Within r2SCAN+rVV10, cation-codoped polar orthorhombic Hf0.5Zr0.5O2 containing Ba (6.25% of cation sites) and W (6.25% of cation sites) (0 GPa, Hf14Zr14Ba2W2O64 quasirandom supercell, single configuration) is found to have an ECN(W) of 5.7, an average bond distance of W to its bonded neighbors of 1.932 Å, an ECN(O) of 3.1 and an average bond distance of O to its bonded neighbors of 2.114 Å.
(Be, W) co-doped anatase TiO2 (1 Be_Ti + 1 W_Ti in 16 f.u.) (most favorable arrangement found, P1 symmetry, no external stress) was studied in r2SCAN+rVV10 (remark: not checked against measurements), where its effective co-ordination number of tungsten equals 5.3, its largest deviation of W from its ideal lattice site equals 0.21 Å, its average length of the bonds to beryllium equals 1.567 Å, its shortest nearest-neighbour bond length at Be sites equals 1.558 Å, its effective co-ordination number of beryllium equals 3 and its largest deviation of Be from its ideal lattice site equals 0.87 Å.